Relaxed structures from a DFT study of the etch step (*O)3Si(OCH3) + HF(g) + H2O(g) → (*O)2SiF(OCH3) + *OH + H2O(g) (HF breaking the Si-O back bond, with H2O as the proton's relay) on α-cristobalite SiO2(101) with 4.9 OCH3 per nm²

They can include metastable forms, forms that only their symmetry keeps from distorting, and reference structures, such as a clean host or a free molecule. Many lattices were held, and may come from another functional. Learned potentials proposed many of the starting structures, and made any amorphous part.

A slab (8 C, 1 F, 33 H, 64 O and 32 Si atoms), relaxed in r2SCAN+rVV10 with the first 40 atoms held:
138
Lattice="12.8567 0 0 -2.0524 12.6918 0 0 0 25" pbc="T T F"
H 7.08 2.814 6
H 3.353 5.987 6
H -0.375 9.16 6
H 8.755 12.333 6
H 1.73 0.184 6.474
H 10.859 3.357 6.474
H 7.132 6.53 6.474
H 3.405 9.703 6.474
O 5.86 1.102 7.332
O 2.133 4.275 7.332
O 11.262 7.448 7.332
O 7.535 10.621 7.332
Si 6.589 2.542 7.355
Si 2.862 5.715 7.355
Si -0.866 8.888 7.355
Si 8.264 12.061 7.355
Si 2.254 0.295 7.843
O 9.267 0.518 7.774
Si 11.383 3.467 7.843
O 5.539 3.691 7.774
Si 7.656 6.64 7.843
O 1.812 6.864 7.774
Si 3.929 9.813 7.843
O 10.941 10.037 7.774
O 0 2.816 7.898
O 9.129 5.989 7.898
O 5.402 9.162 7.898
O 1.675 12.335 7.898
Si 5.232 0.017 8.345
O 2.383 1.84 8.29
Si 1.505 3.19 8.345
O 11.512 5.013 8.29
Si 10.634 6.363 8.345
O 7.785 8.186 8.29
Si 6.907 9.536 8.345
O 4.058 11.358 8.29
O 7.806 2.577 8.414
O 4.078 5.75 8.414
O 0.351 8.923 8.414
O 9.481 12.096 8.414
Si 9.104 1.717 8.842
Si 5.376 4.891 8.843
Si 1.649 8.059 8.847
Si 10.771 11.238 8.84
O 10.408 2.671 8.857
O 6.678 5.849 8.865
O 2.95 9.023 8.87
O -0.773 12.184 8.869
O 1.562 3.874 9.808
O 10.717 7.043 9.807
O 6.935 10.164 9.841
O 5.25 0.581 9.874
O 8.937 1.114 10.329
O 5.191 4.27 10.321
O 1.47 7.41 10.315
O 10.484 10.66 10.318
O 9.204 5.513 11.244
O 0.38 2.129 11.293
Si 1.044 3.597 11.306
Si 10.118 6.834 11.285
Si 6.407 9.943 11.349
Si 4.68 0.355 11.371
O 5.601 8.543 11.382
O 1.817 11.647 11.417
Si 9.676 1.471 11.72
O -0.06 4.686 11.74
O 9.175 8.072 11.679
O -0.274 10.05 11.739
O 11.101 0.713 11.818
O 3.71 1.585 11.754
O 9.875 3.073 11.837
Si 5.85 4.458 11.787
Si 2.048 7.588 11.814
Si -1.692 10.809 11.77
O 5.458 11.178 11.777
O 7.323 3.8 11.853
O 3.545 6.996 11.941
Si 8.84 4.264 12.188
O 5.967 6.027 12.152
O 2.068 9.139 12.219
O -1.434 12.355 12.164
Si 12.619 1.024 12.282
O 2.28 3.701 12.344
Si 5.07 7.362 12.345
Si 1.181 10.475 12.322
O 11.313 6.754 12.368
O 7.606 9.988 12.429
O 5.846 0.299 12.508
Si 3.541 2.806 12.807
O 4.89 3.702 12.849
Si -0.258 5.887 12.809
O 1.082 6.794 12.839
Si 8.923 9.165 12.84
O 8.722 1.044 12.947
O 10.203 10.161 12.898
Si 4.65 11.731 13.051
H 9.05 0.452 13.627
O 3.714 10.563 13.637
O 9.004 4.737 13.729
O -0.178 1.582 13.804
O 0.971 11.016 13.845
O 5.218 7.861 13.877
O 3.198 2.294 14.303
O -0.558 5.363 14.309
O 8.663 8.534 14.302
F 5.528 12.096 14.334
H 10.274 3.323 14.579
H 0.385 9.169 14.646
H 1.226 0.341 14.713
H 4.01 0.434 14.747
H 0.718 3.748 14.656
H 9.8 6.827 14.658
H -0.838 10.461 14.709
C 9.355 3.873 14.806
H 6.514 6.522 14.802
C 0.232 10.246 14.79
C 0.263 0.816 14.921
H 5.111 1.818 15
H 8.547 3.164 15.014
C 5.541 6.996 14.96
H 2.986 9.257 15.013
C 3.578 10.175 14.992
C 4.073 1.477 15.077
C 0.43 4.704 15.102
H 4.777 6.219 15.088
C 9.646 7.831 15.061
H 10.602 8.366 15.062
H 12.383 0.047 15.18
H 1.322 5.331 15.213
H 4.555 9.973 15.438
H 3.063 10.95 15.569
H 9.529 4.496 15.685
H 0.38 1.499 15.765
H 0.577 10.515 15.792
H 5.585 7.603 15.867
H 3.753 1.543 16.119
H -0.005 4.525 16.087
H 9.279 7.76 16.087
